Calculated properties

a-InGaZnO₄ model prepared by cooling at 270 K/ps, Ga atom (bonded to 5 O at 1.82 to 2.02 Å), defect-free, quenched sample 7 | HSE06 on r2SCAN geometries (remark: such values missed their lab check; a learned potential made the glass) | C_Q(⁷¹Ga): -11.6 MHz